Simulation summary

GaCaSrPN4 (I-4, tetragonal) was studied in DFT-HSE06, where its calculated energy gap equals 4.85 eV. Within DFT-HSE06, CaThGeTe (P4/mmm) is found to have a calculated energy gap of 0.00 eV. Zn6Ti13O32 (R3) was studied in DFT-HSE06, where its calculated energy gap equals 4.85 eV. Within r2SCANh, YCuO2 (P21/m) is found to have a calculated energy gap of 2.55 eV. In the lab, YCuO2 (phase not stated) shows an optical gap of 3.5 eV. ordered Ga0.25Al0.75Sb0.25As0.75 (Pmm2, orthorhombic) was studied in DFT-HSE06, where its calculated energy gap equals 1.36 eV. Within DFT-HSE06, NbHf2Ba3KO10 (Amm2, orthorhombic) is found to have a calculated energy gap of 2.53 eV. AlGaTbNdO6 (P-1, triclinic) was studied in DFT-HSE06 (remark: 4f levels left out), where its calculated energy gap equals 6.82 eV. Within r2SCAN+rVV10, TiPbO4 (C2/c, monoclinic) is found to have a calculated energy gap of 1.85 eV. Within DFT-HSE06, CuB3O5 (P212121, orthorhombic) is found to have a calculated energy gap of 4.01 eV. Within DFT-HSE06, ReCu2Cl6 (P21/c, monoclinic) is found to have a calculated energy gap of 2.20 eV. TiTe5 (Cmcm, orthorhombic) was studied in r2SCAN+D4, where its calculated energy gap equals 0.00 eV. Within DFT-HSE06, NbZrBa2O6 (P-3, trigonal) is found to have a calculated energy gap of 1.58 eV. Sn2GeS3 (Pnma) was studied in DFT-HSE06, where its calculated energy gap equals 1.23 eV. DyAlO3 (Pnma) was studied in GW (G0W0 from r2SCAN) (remark: 4f levels left out), where its calculated energy gap equals 8.57 eV. PtNi2Ta (Pmn21, orthorhombic) was studied in DFT-r2SCAN, where its calculated energy gap equals 0.00 eV. Within DFT-HSE06, Lu3InN4 (P2/c) is found to have a calculated energy gap of 2.22 eV.